Simulation summary

crystal & symmetry & system & functional & result \\
\hline
Mo3GaSe3 & P63/m, No. 176 & Al substituting for Ga (AlGa), 1 out of 4 & PBEsol+DMFT & largest lasting moment of a d shell in the paramagnet 0.059 μB; largest instantaneous moment of a d shell 1.714 μB \\
SnGe4Si & P1, No. 1 & neutral Ge antisite on the Si site (GeSi) (next to 2 Ge and 2 Sn), calculated in a cell of 24 atoms & SCAN & density of states within about 0.4 eV of the Fermi level 0.043 states/eV per atom \\